Simulation summary

Calculations on GeSn11 (P31m) with revTPSS (remark: doubtful: it includes the strain energy of another functional's geometry) yield a formation energy from the elements of 0.0 eV atom⁻¹.

Calculations on Na5AgAs2S8 (Pm) (-1.5% uniaxial strain along [010]) with DFT-r2SCAN (remark: doubtful) yield a mh* (harmonic average over directions) of 1.376 m0.

Calculations on Ta3CuAu2Zn6 (Cmmm) with r²SCAN+rVV10 yield a D(E) averaged from about 0.4 eV below to about 0.4 eV above EF of 0.344 states/eV per atom.

With PBEsol+DMFT, we obtain for Ca3Cu2O5 (Immm) (remark: doubtful: the run may have ended in a false, metastable or unconverged electronic or spin state) a calculated energy band gap of 0.0 eV.

With rVV10, we obtain for BiAs7Se12 (Pm) a V/N of 26 Å³/atom.

Calculations on MgSc2O4 (Cmce) (at the lattice parameters of MgLu2O4) with r²SCAN0 yield a calculated minimum direct band gap of 5.998 eV.

Calculations on CuSn3O4 (P4mm) (+2% (001) biaxial strain, out-of-plane dimension fixed) with rev-vdW-DF2 yield a D(E) averaged from about 0.4 eV below to about 0.4 eV above EF of 0.281 states/eV per atom, a strain energy of 7.521 meV/atom and a direction-averaged in-plane stress σip (positive for tension) of 3.714 GPa.

Calculations on C10H4N2S2 (P-1) (-1% (010) biaxial strain) with r²SCAN+D3(BJ) yield a strain energy of 0.174 meV/atom and a direction-averaged in-plane stress σip (positive for tension) of -0.203 GPa.

With rev-vdW-DF2, we obtain for disodium hexafluoroiridate (Na2IrF6) (P-31m) (at 10 GPa) a V/N of 12 Å³/atom.

Calculations on CdNbO3 (R-3) with DFT-PBEsol yield a formation energy from the elements of -2.0 eV atom⁻¹.

Calculations on HfTi2Cr2N5 (R3m) (R3m configuration, 10% heteroatomic pairs) with DFT-r2SCAN (remark: not the ground state) yield a D(E) averaged from about 0.4 eV below to about 0.4 eV above EF of 0.297 states/eV per atom, a degree of spin polarisation around EF of -0.28 % and a largest local spin magnetic moment μ_spin of 2.667 μ_B.

With DFT (LDA), we obtain for Cu2MoBr6 (R-3) (at the lattice parameters of Cu2MoCl6) a net magnetic moment μ of 0.2 μ_B/atom.

Calculations on MgIn2O4 (Cmce) with r²SCAN0 yield a calculated energy band gap of 3.3 eV.

Calculations on ordered Mo0.25W0.75S2 (Imm2) with r²SCAN+D3(BJ) yield a mh* (harmonic average over directions) of 0.670 m0.

With MN12-SX, we obtain for Sr3GeO (Pnma) (at 2 GPa) a calculated minimum direct band gap of 0.732 eV and a median ħω of optical transitions of 2.824 eV.

With optB88-vdW, we obtain for Sc2Y2GaN5 (R-3m) a calculated minimum direct band gap of 1.163 eV.